Computed values

According to LC-ωPBE-D3(BJ)/SMD//B3LYP-D4, Si-H bond cleavage in Si(SiH$_3$)$_3$-H (Si cluster model) by aqueous NH$_3$ (3 additional explicit water molecules, 1 M etchant, direct pathway without adduct formation) (remark: this method missed its lab check) has a ΔG‡ at 25 °C (maximum rise in G from the reactants or any prior minimum) of 159.7 kJ mol⁻¹ and a log10(k$_{Eyring}$/s⁻¹) per bond at 25 °C with 1 mol/L etchant of -15.2.
According to DFT (r2SCAN), the Σ77 (645)[11-2] symmetric tilt grain boundary in fcc Al has a minimum Al-Al internuclear distance of 2.63 angstrom.
According to PBEsol (partly with r2SCAN force constants) + T-matrix, substitutional sodium on the gallium site in zinc blende AsGa (defect charge of -2) (remark: not checked against measurements; the defect's scattering is probably a little low; a weak resonance can come from the cell's size; rough, as an atom is too loosely held to be harmonic) has a phonon-scattering resonance frequency f$_{res}$ of 1.1 THz.
According to LAK on r2SCAN geometries, an O atom (bonded to 4 In at 2.10 to 2.22 Å) in amorphous In2O3 (defect-free, quenched sample 2) (remark: such values missed their lab check; a learned potential made the glass) has a ¹⁷O quadrupole coupling constant (C_Q) of -0.76 MHz.
At the hybrid DFT (HSE06) level, Au substituting for Si at the Σ7 (321)[-111] symmetric tilt grain boundary in diamond-cubic Si (charge state q = 0, one solute per 1.66 nm² of boundary) (remark: not checked against measurements) shows a solute binding energy at the most stable site relative to a substitutional site in bulk Si, negative if bound of -1.12 eV.
At the r2SCAN+rVV10 level, tetragonal (P42/nmc) ZrO2 with Ga on 6.25% of the cation sites and compensating vacancies on 1.56% of the O sites (clamped to the polar phase's (001) plane at +1% biaxial strain, in its own lowest orientation, one quasi-random Zr30Ga2O63 cell) (remark: not checked against measurements; the tetragonal cell is distorted, and is tetragonal only on average) shows a shortest axis of the pseudocubic unit cell of 5.050 angstrom, a pseudocubic lattice parameter b$_{pc}$, with a$_{pc}$ ≤ b$_{pc}$ ≤ c$_{pc}$ of 5.101 angstrom and a longest pseudocubic lattice parameter of 5.314 angstrom.
According to hybrid DFT (HSE06), substitutional silicon on the indium site in ZB AsIn (defect charge of +1) has a diagonal element of the isotropic on-site force-constant matrix of Si of 11.0 eV/Å².
At the PBEsol on rescaled r2SCAN geometries level, H bound to the Ti vacancy in AlN$_2$Ti (I4$_1$/amd, no. 141) (H coordinated to 1 N, one Al atom shifted from its own site onto the Ti sublattice, vacancy formation energy included, H referenced to H$_2$ gas and removed Ti to elemental Ti) (remark: not checked against measurements) shows an E$_{sol}$ (no ZPE) of 3.10 eV and an energy of solution corrected for zero-point vibrations using r2SCAN frequencies of 3.27 eV.
At the r2SCAN molecular dynamics level, the recoil ejection of N from the surface of bare TiN(100) (kick along the outward normal to the N atom, which has 5 N-Ti bonds to the surface and is outermost, 0.71 nm² cell at 0 K, one trajectory after a recoil of 9.635 eV) shows a N restoring force (t = 4.76 fs) of 3.16 eV/Å, a N restoring force (t = 9.96 fs) of 4.24 eV/Å, a N restoring force (t = 14.99 fs) of 4.71 eV/Å, a N restoring force (t = 22.7 fs) of 3.15 eV/Å, a N restoring force (t = 33.5 fs) of 1.64 eV/Å and a N restoring force (t = 45.77 fs) of 0.55 eV/Å.
At the DFT (r2SCAN) level, fcc Ir(100) with 4.2 nm⁻² of O, randomly deposited and then annealed (averaged over 2 configurations, surface cell area 118 Å²) shows an average Ir–O bond length between deposited atoms and the substrate of 1.91 angstrom.
At the DFT (r2SCAN) level, a Zn atom (bonded to 4 O; 3.52 Å from the defect) at interstitial H (charge -1; as H on metal; nearest metals Ga at 1.6 Å, In at 2.1 Å, Zn at 2.6 Å, Zn at 3.2 Å and Zn at 3.3 Å) in amorphous InGaZnO4 (cooled at 3 K/ps) (remark: not checked against measurements; a learned potential made the glass; usually not the lowest form at this charge; includes a lasting rearrangement of the glass; without the cell's charged background, about 0.2 eV higher per unit of positive charge; with the core hole its sign may differ) shows a Zn 1s binding energy shift in the initial-state approximation, relative to the Zn mean in the pristine film of 0.11 eV and an initial-state contribution to the Zn 1s binding energy shift, referenced to the same atom with no defect present of 0.13 eV.
At the ωB97M-V/SMD//B3LYP-D4 level, the aqueous reaction H2O + H9N3O2Si3 (SMILES O[Si]1(O)N[SiH2]N[SiH2]N1) → Si(OH)3(NHSiH2NHSiH2NH2) (1 M undissociated species in pure water, implicit solvent only) (remark: checked against only a few measurements) shows a G(products) − G(reactants) at 25 °C of -29.1 kJ mol⁻¹ and an electronic reaction energy of -65.5 kJ mol⁻¹.